First-principles data

ScAl7N8 (Cm), interstitial Pd, an ordered alloy by DFT-r2SCAN => Q_Bader(Pd), q = +4 0.76 e, Q_Bader(Pd), q = +3 0.51 e, Q_Bader(Pd), q = +2 0.26 e, Q_Bader(Pd), q = +1 -0.10 e, Q_Bader(Pd), q = 0 -0.54 e, Q_Bader(Pd), q = -1 -1.01 e
CuAu-ordered GaAlAs2, palladium dopant on a gallium site, an ordered alloy by DFT-r2SCAN => Q_Bader(Pd), q = -2 -0.18 e
Al7 B1 N8 (Cm), palladium dopant on a boron site, an ordered alloy by DFT-r2SCAN => Q_Bader(Pd), q = +2 0.98 e, Q_Bader(Pd), q = +1 0.88 e, Q_Bader(Pd), q = -2 0.23 e, Q_Bader(Pd), q = -3 -0.25 e
gallium aluminum phosphide (GaAl3P4) (P-43m), palladium dopant on a gallium site, an ordered alloy by DFT-r2SCAN (remark: this charge state isn't settled) => Q_Bader(Pd), q = +1 0.02 e, Q_Bader(Pd), q = 0 0.05 e, Q_Bader(Pd), q = -1 -0.01 e
magnesium zinc selenide (MgZn7Se8) (F-43m), interstitial palladium atom, an ordered alloy by DFT-r2SCAN => Q_Bader(Pd), q = +2 0.28 e, Q_Bader(Pd), q = +1 0.12 e, Q_Bader(Pd), q = 0 -0.21 e